C2H4CdIN5 (P2_1/c) was studied in r²SCAN+rVV10, where its electron effective mass equals 0.83 electron masses.
LaScCu3 (Cmcm) was studied in DFT-r2SCAN, where its plasma frequency equals 3.77 eV, its rms Fermi velocity equals 3.59 ×10⁵ m/s, its resistivity times mean free path equals 13.5 ×10⁻¹⁶ Ω m², its lowest plasma frequency equals 3.05 eV, its highest plasma frequency equals 4.48 eV and its resistivity times mean free path along best axis equals 9.89 ×10⁻¹⁶ Ω m².
Within DFT-r2SCAN, WCr3 (P4/mmm) is found to have an absorption of a small sphere in water (400 to 700 nm) of 7.0 μm²/μm³ and an absorption of a small sphere in water (700 to 1350 nm) of 2.2 μm²/μm³.
Within r²SCAN+rVV10, CuAu2AlTe4 (I-42m) is found to have a volume of 28.2 Å³ per atom.
Within r²SCAN+U shifted to the HSE06 gap, NiSeO4 (Pmn2_1) is found to have an onset of direct absorption at 1 per μm of 5.21 eV, a computed onset above band gap of 0.52 eV, an onset of direct absorption at 10 per μm of 5.51 eV, a direct absorption at 589 nm of 0.00 per μm and an efficiency of an ideal solar cell 0.5 μm thick by direct absorption of 0.0 %.
Within DFT-r2SCAN, TaNb14Rh (P4/mmm) is found to have a states at Fermi level with spin-orbit coupling of 1.05 per eV per atom and a cohesive energy with spin-orbit coupling of 6.45 eV/atom.
Within DFT-r2SCAN, LiYb(CN2)2 (Pbcn) is found to have a magnetic moment of 0.12 μB per atom.
bcc Cr was studied in DFT-r2SCAN, where its absorption of a small sphere in water (400 to 700 nm) equals 7.9 μm²/μm³ and its absorption of a small sphere in water (700 to 1350 nm) equals 2.5 μm²/μm³.
Sr2RhAl2 (R-3m) was studied in DFT-r2SCAN, where its states at the Fermi level per eV per atom of its element (Sr 4d) equals 0.42, its states at the Fermi level per eV per atom of its element (Rh 4d) equals 0.28 and its states at the Fermi level per eV per atom of its element (Al 3p) equals 0.29.
Ti3VPd (Ima2) was studied in DFT-r2SCAN, where its magnetisation equals 0.013 T and its spin polarisation at Fermi level equals -4 %.
KCdVBr6 (C2/c) was studied in r²SCAN+U+rVV10, where its electrons per atom (filled shells, Br 4p) equals 5.5 and its band centre from the valence band top (filled shells, Br 4p) equals -1.68 eV.
YCoP (P6_3/mmc) was studied in DFT-r2SCAN, where its Curie Weiss temperature equals 194 K.
VOCl (Pmmn) was studied in r²SCAN+U+rVV10 shifted to the HSE06 gap, where its onset of direct absorption at 1 per μm equals 3.26 eV, its computed onset above band gap equals 0.23 eV, its onset of direct absorption at 10 per μm equals 4.98 eV, its direct absorption at 589 nm equals 0.00 per μm and its efficiency of an ideal solar cell 0.5 μm thick by direct absorption equals 2.4 %.
Ag6InF12 (R-3) was studied in DFT-r2SCAN, where its magnetisation equals 0.12 T.
Within DFT-r2SCAN, Ca2MgAu4Si3 (P-4m2) is found to have a nearest neighbours (Au–Si) of 2.41 Å, a nearest neighbours (Mg–Au) of 2.62 Å and a nearest neighbours (Ca–Si) of 3.23 Å.
WMnRu2 (Fm-3m) was studied in DFT-r2SCAN, where its magnetic moment equals 1.19 μB per atom.